Computed values

According to hybrid DFT (HSE06), CeB6 [Pm-3m] (remark: in its own antiferromagnetic order) has a magnetization M of 0.00 μB/atom.